Computed values

zinc-blende GaSb (space group F-43m); PET-OMat-S (machine-learned potential); atomic volume: 30.0 Å³ per atom
BaSb2 (space group P6/mmm, #191); TPSS; formation energy: -0.72 eV/atom